First-principles data

| compound | space group | case | functional | remark | surface energy [J/m2] |
|---|---|---|---|---|---|
| TaVSi | P4/nmm | (100) surface, 15.8 Å film | r2SCAN meta-GGA | - | 2.95 |
| (11-20)-oriented Zn₃HgS₃Se surface | R3m, rhombohedral | thickness t = 9.8 Å | PET-MAD-S 1.6+D3(BJ) (machine-learned potential) | - | 0.51 |
| WPt₅ intermetallic | R32, rhombohedral | (10-10) facet, thickness t = 6.9 Å | PET-MAD-S 1.6 (machine-learned potential) | - | 2.30 |
| (100)-oriented AlGaNAs surface | Pmn2₁, orthorhombic | thickness t = 8.7 Å | mBEEF | doubtful: it includes the strain energy of another functional's geometry | 0.53 |
| Hf2ZrCoCu2Al3 | Amm2 | (010) surface, 16.7 Å film | r2SCAN meta-GGA | - | 2.15 |
| (010)-oriented Sc₃GeTe₂ surface | C2/c, monoclinic | thickness t = 12.0 Å | r2SCAN meta-GGA | - | 1.38 |
| (10-10)-oriented barium hafnium sulfide surface | R-3c, rhombohedral | thickness t = 4.1 Å | DFT (PBEsol) | - | 0.47 |
| MnCo intermetallic | Pmma, orthorhombic | (100) facet, thickness t = 9.7 Å | CHGNet 0.3.0 (machine-learned potential) | - | 1.32 |
| NbV₄Mn₅ intermetallic | P4/mmm, tetragonal | (101) facet, thickness t = 11.3 Å | r2SCAN meta-GGA | - | 3.57 |
| CuHg2InSe4 | Cm | (010) surface, 6.3 Å film | r2SCAN meta-GGA | - | 0.27 |
| Pd₅Zn₄Al intermetallic | P4/mmm, tetragonal | (110) facet, thickness t = 8.6 Å | PET-OMat-S (machine-learned potential) | - | 1.04 |
| ErPt intermetallic | Pnma, orthorhombic | (010) facet, thickness t = 4.4 Å | PET-OMat-S (machine-learned potential) | - | 1.25 |
| (100)-oriented In₃AsSb₂ surface | C2/m, monoclinic | thickness t = 9.1 Å | PET-MAD-S 1.6 (machine-learned potential) | - | 0.29 |
| U2Ir2Sn | P4/mbm | (100) surface, 7.6 Å film | PET-OMat-S (machine-learned potential) | - | 1.50 |
| (11-20)-oriented vanadium aluminium carbide surface | R3m, rhombohedral | thickness t = 8.6 Å | DFT-LDA | doubtful: it includes the strain energy of another functional's geometry | 3.25 |
| SrMg₂In₆ intermetallic | Immm, orthorhombic | (100) facet, thickness t = 8.9 Å | WC | doubtful: it includes the strain energy of another functional's geometry | 0.72 |